Simulation summary

Crystal & Symmetry & System & Theory & Remark & Result \\
\hline
beta-Si3N4 & - & Al-on-Si substitution adjacent to a C-on-Si substitution (Al_Si–C_Si), net spin moment: 2 μB for charge +1, 1 μB for charge 0 & DD-r2SCAN & the same atoms are lower as another defect & ε(0/+1) − E_v 0.63 eV; E_c − ε(0/+1) 6.32 eV \\
cubic cobalt silicide CoSi & P213 & unsupported (100) film with a thickness of 0.66 nm, made, 12 atomic layers, both surfaces ending in Co/Si, truncated 0.87 Å above the next Co/Si layer, ordered top-side Cl adsorbate layer, 5.2 × 10¹⁴ atoms/cm² & DFT-r2SCAN & a lower magnetic state may have been missed; magnetic here, unlike the bulk, perhaps spuriously; functionals differ widely on its moments & DOS at E_F per conductor atom 0.254 states/(eV atom) \\
loss of one H atom from adsorbed CH3CH2CH2 to the Ir(100) surface, leaving CH3CH2CH* and H* & - & - & optB88-vdW//rev-vdW-DF2 & not checked against measurements & reaction energy with each species adsorbed separately -0.44 eV \\
single F-for-O substitution in an amorphous oxide with cation composition In:Ga:Zn = 4:1:1 & - & O site, original bond lengths 1.82 Å (Ga), 2.11 Å (In), 2.17 Å (In) & HSE06 (relaxed in HSE06) & a learned potential made the glass; not checked against measurements; one site in one model & Fermi level, counted upwards from the conduction band minimum, at which the ion takes two electrons and parts into a neutral O vacancy and a distant ion (charge +1) 0.66 eV \\
RuHF4 + H2 → RuH2F3 + HF (gas-phase protonolysis) & - & - & CCSD(T)//ωB97X-D3(BJ) & the same calculation in ωB97M-V missed its lab check on transition metals' reaction enthalpies; a species has a lower, rearranged form; a species is a high-lying doublet, not what would really form & ΔH_r(T = 298 K) 76.6 kJ mol⁻¹ \\
amorphous multicomponent oxide with In, Ga and Zn cations in a mole ratio of 1:4:1 & - & O atom (bonded to 2 Ga and 1 Zn; 3.09 Å from the defect) at interstitial H (charge -1; as H on metal; nearest metals Ga at 1.6 Å, Zn at 1.8 Å, Ga at 2.8 Å, Ga at 2.9 Å and Ga at 3.0 Å) & LAK on r2SCAN geometries & such values missed their lab check; a learned potential made the glass; usually not the lowest form at this charge & ¹⁷O NMR quadrupolar coupling parameter C_Q 5.41 MHz \\
indium zinc oxide (amorphous, 2 In per 1 Zn) & - & In atom (neighbours O at 2.06, 2.07, 2.14, 2.19 and 2.23 Å; nearest metal Zn at 3.04 Å; 2.48 Å from the defect) at an O vacancy (charge +2; the missing O was bonded to 3 In; nearest metals In at 2.0 Å, In at 2.5 Å, In at 3.4 Å, In at 3.5 Å and In at 3.7 Å) & HSE06 on r2SCAN geometries & such values missed their lab check, which had only other elements; a learned potential made the glass & C_Q(¹¹⁵In) 235 MHz; EFG asymmetry parameter η 0.82 \\
hydroxylated (101) face of α-cristobalite SiO2 with 4.9 OH nm⁻² present as single silanols & - & band of the bend of SH bonded to Mo (one mode per cell) at the reacting site after the step O-MoOCl3* + H2S → O-MoOCl2(SH)* + HCl (earlier: MoOCl4 binds at O-H and loses Cl as HCl), A_cell = 1.6 nm² & DFT-PBEsol & not checked against measurements; the product may have lower forms; less sure, as it couples to atoms that were held; rough, from few k-points & integrated IR absorption intensity per cell, summed over both in-plane polarisations 23 km/mol \\
Hf0.5Zr0.5O2 (orthorhombic, (100) orientation) on Al2O3 (amorphous) & - & Zr atom (bonded to 6 O at 2.01 to 2.24 Å; 2.4 Å from the defect's centre; 1.5 Å into the orthorhombic Hf0.5Zr0.5O2 from the interface) at an O vacancy (charge +2; at the interface) in a stack & r2SCAN ΔSCF on HSE06 geometries & atoms' shifts narrowly missed their lab check; one small model of the interface; the alloy is an ordered stand-in & Zr 3d core-level binding-energy shift relative to the mean line inside the defect-free orthorhombic Hf0.5Zr0.5O2 0.25 eV \\
second transition state in the aqueous cleavage of the Si-N bond of SiH(OH)2-NHSiH3 (a cluster model of silicon nitride) by two HF & - & 3 further explicit waters, etchant at 1 mol/L, its parts already together, associative path; at this point: Si-N breaks & ωB97M-V/SMD//B3LYP-D4 & - & WBI(Si–N_leaving) 0.06; q_IAO(central Si) 1.73 e; net atomic charge of the leaving N from IAO population analysis -1.02 e \\
CuI & F-43m & in shear on (111) along [1-10], other stresses relaxed & DFT-r2SCAN & not checked against measurements; another distortion may set in much earlier & engineering shear strain γ_m corresponding to the stress maximum 42 % \\
amorphous multicomponent oxide with In, Ga and Zn cations in a mole ratio of 1:3:6 & - & O atom (neighbours Zn at 1.85 Å (which has 3 O), In at 2.07 Å (4 O), Zn at 2.16 Å (4 O), Zn at 2.18 Å (5 O); 3.18 Å from the defect) at an O vacancy holding one H (charge 0; as H on metal; the missing O was bonded to 2 Ga and 2 Zn; nearest metals Ga at 1.8 Å, Ga at 2.1 Å, Zn at 2.5 Å, Zn at 2.9 Å and Zn at 2.9 Å) & HSE06 on r2SCAN geometries & not checked against measurements; a learned potential made the glass; this form is never the stable one in HSE06 & one-third of the trace of the ¹⁷O hyperfine tensor -46.1 MHz; smallest-magnitude principal value of the ¹⁷O hyperfine tensor -30.7 MHz; ¹⁷O hyperfine coupling A_yy (intermediate-magnitude principal value) -31.1 MHz; ¹⁷O hyperfine principal value (largest in magnitude) -76.5 MHz \\
Si-N bond breaking by H3PO4(aq) plus H3O⁺(aq) in SiCN modeled as a Si(CH3)2(NH2)-NHSiH3 cluster & - & associative reaction path, 1 M etchant as a preformed complex, 3 added explicit waters & LC-ωPBE-D3(BJ)/SMD//B3LYP-D4 & this method missed its lab check; the vibrations don't confirm a saddle & first transition-state free energy referenced to the reactants at infinite separation (silicon–oxygen bond formation, 25 °C) -21.3 kJ mol⁻¹ \\
shorted metal-ferroelectric-metal structure of Pca2_1 ZrO2(001) with Ti-terminated TiN(111) as top and bottom electrodes & - & 8 cation planes thick, rock-salt TiN strained to fit the film, abrupt single-domain model, polarization counted from cubic fluorite, with 1/2 O added and 1/2 H added for each outermost cation at its top interface, polarized away from the top interface & TASK on r2SCAN+rVV10 geometries & not checked against measurements; a band edge is near the Fermi level in r2SCAN+rVV10, so carriers may spill into the film & out-of-plane electric field E_film (negative if opposed to the polarization P) -4.7 MV/cm \\
reactant-side complex (gas-phase insertion, PtCl2(CO)2 + GeH2 → Pt(GeH2Cl)Cl(CO)2) & - & calculated as a singlet & ωB97X-D3(BJ) & - & platinum–chlorine distance for the bond that the reaction cleaves 2.33 Å; platinum-chlorine bond order from Mayer analysis for the bond that the reaction breaks 0.62; r_Pt–Ge (bond formed during the reaction) 3.22 Å; bond order (Mayer) of the Pt–Ge bond formed on going from reactants to products 0.13; r_Ge–Cl (bond formed during the reaction) 2.52 Å; bond order (Mayer) of the Ge–Cl bond formed on going from reactants to products 0.43 \\
diamond cubic Si & Fd-3m & Pt on Si's site next to S on Si's site, charge +1, spin 1/2, about C1 symmetry, nucleus: Si with 4 Si at 2.35 to 2.37 Å, 3.86 Å from the atom with the most spin, mean of 2 alike & DD-PBE0 on HSE06 geometries & the isotropic part lacks core polarization & isotropic HFCC of ²⁹Si -34.0 MHz; ²⁹Si anisotropic hyperfine parameter b (with A∥ = a + 2b) -4.55 MHz \\